When an O vacancy with added F near the interface of Al2O3 on Al0.25Ga0.75N(0001) (a-Al$_2$O$_3$/Al$_{0.25}$Ga$_{0.75}$N(0001) Ga-face, interface 1, 0.8 Å into the a-Al$_2$O$_3$) is calculated with DFT-HSE06 (remark: one site in one model; a nearby site is lower; a lower state of another sort isn't counted; a lower structure may be missing; not checked against measurements), the binding energy (positive if bound) relative to interstitial F 5.2 Å into the amorphous Al2O3 (Fermi level at the VBM of Al0.25Ga0.75N) is 2.24 eV and the binding energy (positive if bound) relative to interstitial F 5.2 Å into the amorphous Al2O3 (Fermi level at mid-gap of Al0.25Ga0.75N) is 2.24 eV.